Calculated properties

| Formula | Case | Method | Remark | Result |
|---|---|---|---|---|
| a-SiO₂ (4.1 OH/nm²) | reaction O-H* + MoOCl4 → O-MoOCl3* + HCl at a full inhibitor layer of bis(dimethylamino)dimethylsilane (bound by SiMe2(NMe2)2 + H* → SiC4H12N* + C2H7N; 2.1 per nm²), less one molecule per cell,, lateral cell area 1.45 nm², under 10 Pa of gas | transition-state theory on rev-vdW-DF2//r2SCAN+rVV10 | not checked against measurements; one patch of a glass that a learned potential made; the adsorbed precursor is ionized, so this holds only at about one per cell; the reference layer relaxed to a lower form; the slab has a lower form; with estimated vibrations | log10 of the net rate per site in s⁻¹, ignoring competing reactions (250 °C) -3.1; log10 of the net rate per site in s⁻¹, ignoring competing reactions (400 °C) -2.4; log10 of the net rate per site in s⁻¹, ignoring competing reactions (550 °C) -1.9 |
| bare Ru(0001) | reaction MoCl5 → MoCl4* + Cl* at a full inhibitor layer of acetylacetone (enol) (bound by Hacac → C5H7O2* + ½ H2; 2.5 per nm²), 1.57 nm² cell, gas at 10 Pa | transition-state theory on optB88-vdW//r2SCAN+rVV10 | not checked against measurements; from a constrained structure, not a true saddle; its electronic state is in doubt; the adsorbed precursor is ionized, so this holds only at about one per cell; the inhibitors move aside, over an unknown barrier; the rate leaves out the wait in a deeper state, so may be far too fast; the top may be a constrained point on the way into the layer; with estimated vibrations | log10 of the net rate per site in s⁻¹, ignoring competing reactions (250 °C) 4.1; log10 of the net rate per site in s⁻¹, ignoring competing reactions (400 °C) 4.1; log10 of the net rate per site in s⁻¹, ignoring competing reactions (550 °C) 4.0 |
| a-HfO₂ (6.7 OH/nm²) | reaction [C6H5N]H* + Hf(NMe2)4 → [C6H5N]Hf(NMe2)3* + HNMe2 (Hf(NMe2)4 = tetrakis(dimethylamido)hafnium) at a full inhibitor layer of aniline (bound by aniline + OH* → C6H6N* + H2O; 4.2 per nm²), lateral cell area 1.19 nm², under 10 Pa of gas | transition-state theory on r2SCAN+rVV10 | not checked against measurements; a higher saddle may lie on the way; an unconfirmed saddle; one patch of a glass that a learned potential made; with estimated vibrations | log10 of the net rate per site in s⁻¹, ignoring competing reactions (150 °C) -18.6; log10 of the net rate per site in s⁻¹, ignoring competing reactions (250 °C) -16.3; log10 of the net rate per site in s⁻¹, ignoring competing reactions (350 °C) -14.7 |
| TiN (100), bare | reaction MoF6 → MoF5* + F* at a full inhibitor layer of pyridine (bound by pyridine → C5H4N* + ½ H2; 4.5 per nm²), lateral cell area 1.78 nm², under 10 Pa of gas | transition-state theory on optB88-vdW//r2SCAN+rVV10 | not checked against measurements; each molecule is taken to wait as the bound ion; from a constrained structure, not a true saddle; its electronic state is in doubt; the adsorbed precursor is ionized, so this holds only at about one per cell; the product can fall back, so it assumes a further step that takes 1 s; the top may be a constrained point on the way into the layer; with estimated vibrations | log10 of the net rate per site in s⁻¹, ignoring competing reactions (250 °C) -2.2; log10 of the net rate per site in s⁻¹, ignoring competing reactions (400 °C) -2.1; log10 of the net rate per site in s⁻¹, ignoring competing reactions (550 °C) -2.0 |
| bare W(110) surface | reaction Ru(EtCp)2 → Ru(EtCp)* + EtCp* (Ru(EtCp)2 = bis(ethylcyclopentadienyl)ruthenium) at a full inhibitor layer of 3-hexyne (bound by hexyne → C6H9* + ½ H2; 3.4 per nm²), lateral cell area 1.48 nm², under 10 Pa of gas | transition-state theory on r2SCAN+rVV10 | not checked against measurements; from a constrained structure, not a true saddle; its electronic state is in doubt; the final products' energy is unknown; with estimated vibrations | log10 of the net rate per site in s⁻¹, ignoring competing reactions (150 °C) -99.4; log10 of the net rate per site in s⁻¹, ignoring competing reactions (250 °C) -80.8; log10 of the net rate per site in s⁻¹, ignoring competing reactions (350 °C) -68.1 |
| amorphous Si₃N₄ with 4.3×10¹⁴ cm⁻² NH₂ and 4.3×10¹⁴ cm⁻² NH | reaction N-H* + Ru(EtCp)2 → N-Ru(EtCp)* + EtCpH (Ru(EtCp)2 = bis(ethylcyclopentadienyl)ruthenium) at a full inhibitor layer of dichlorodimethylsilane (bound by SiMe2Cl2 + H* → SiC2H6Cl* + HCl; 2.6 per nm²), less one molecule per cell,, lateral cell area 1.16 nm², under 10 Pa of gas | transition-state theory on ωB97M-V//r2SCAN+rVV10 | not checked against measurements; its edge-sharing tetrahedra may be unusually reactive; one patch of a glass that a learned potential made; the slab has a lower form; with estimated vibrations | log10 of the net rate per site in s⁻¹, ignoring competing reactions (150 °C) -27.0; log10 of the net rate per site in s⁻¹, ignoring competing reactions (250 °C) -22.1; log10 of the net rate per site in s⁻¹, ignoring competing reactions (350 °C) -18.8 |
| a-Al₂O₃ (7.2 OH/nm²) | reaction O-H* + MoCl5 → O-MoCl4* + HCl at a full inhibitor layer of butylphosphonic acid (bound by BuPO3H2 + OH* → PC4H10O3* + H2O; 5.4 per nm²), lateral cell area 1.11 nm², under 10 Pa of gas | transition-state theory on HSE06-D3(BJ)//r2SCAN+rVV10 | not checked against measurements; from a constrained structure, not a true saddle; one patch of a glass that a learned potential made; the final products' energy is unknown; the reference layer relaxed to a lower form; the slab has a lower form; with estimated vibrations | log10 of the net rate per site in s⁻¹, ignoring competing reactions (250 °C) -89.5; log10 of the net rate per site in s⁻¹, ignoring competing reactions (400 °C) -70.1; log10 of the net rate per site in s⁻¹, ignoring competing reactions (550 °C) -57.7 |
| a-Ta₂O₅ (4.7 OH/nm²) | reaction [C6H5N]H* + MoO2Cl2 → [C6H5N]MoOCl2(OH)* at a full inhibitor layer of aniline (bound by aniline + OH* → C6H6N* + H2O; 3.9 per nm²), lateral cell area 1.27 nm², under 10 Pa of gas | transition-state theory on r2SCAN+rVV10 | not checked against measurements; one patch of a glass that a learned potential made; the product can fall back, so it assumes a further step that takes 1 s; the slab has a lower form; with estimated vibrations | log10 of the net rate per site in s⁻¹, ignoring competing reactions (250 °C) -18.2; log10 of the net rate per site in s⁻¹, ignoring competing reactions (400 °C) -17.4; log10 of the net rate per site in s⁻¹, ignoring competing reactions (550 °C) -17.0 |
| bare Cu(111) | reaction C2H5* + H2 → C2H6 + H* at a full inhibitor layer of iodoethane (bound by EtI → C2H5* + I*; 2.7 per nm²), 1.48 nm² cell, gas at 10 Pa | transition-state theory on r2SCAN+rVV10 | this method missed its lab check on layers' densities and losses | log10 of the net rate per site in s⁻¹, ignoring competing reactions (150 °C) -2.4; log10 of the net rate per site in s⁻¹, ignoring competing reactions (250 °C) -1.4; log10 of the net rate per site in s⁻¹, ignoring competing reactions (350 °C) -0.6; log10 of the net rate per site in s⁻¹, ignoring competing reactions (450 °C) -0.1 |
| bare Pt(111) | reaction Ru(tmm)(CO)3 → C7H5O3Ru* + H* (by C-H scission; Ru(tmm)(CO)3 = tricarbonyl(trimethylenemethane)ruthenium), 1.07 nm² cell, gas at 10 Pa | transition-state theory on rev-vdW-DF2//r2SCAN+rVV10 | this method missed its lab check on sticking probabilities; assumes that the H is carried off; its electronic state is in doubt; the adsorbed molecule has a nearly broken bond; with estimated vibrations | log10 of the net rate per site in s⁻¹, ignoring competing reactions (150 °C) 2.6; log10 of the net rate per site in s⁻¹, ignoring competing reactions (250 °C) 4.0; log10 of the net rate per site in s⁻¹, ignoring competing reactions (350 °C) 4.1; log10 of the net rate per site in s⁻¹, ignoring competing reactions (450 °C) 4.1 |